Simulation summary

formula; space group; system; theory; remark; volume [Å^3/atom]
FeCu7; Fm-3m; -; r2SCAN+rVV10; not the ground state; 11.5
tetragonal PbGe3; P-4m2, #115; biaxially strained by +1% in the (110) plane; BLYP; -; 31.5
CsAlSe2; C2/c; -; r²SCAN; -; 34.8
cubic LaPd4Zn; F-43m, #216; -; r²SCAN; -; 18.2
MgCd2HgS4; I-42m; -0.8% uniaxial strain along [100]; LDA; -; 23.7
orthorhombic MoIrCo5Al; Amm2, #38; biaxially strained by -1.5% in the (100) plane; MACE-MPA-0 (machine-learned potential); -; 11.8
tetragonal Fe5Co2Ni; P4/mmm, #123; -; GGA-PBEsol; -; 11.0
LaPd4Ga; Cmmm; -; r2SCAN-L; -; 18.4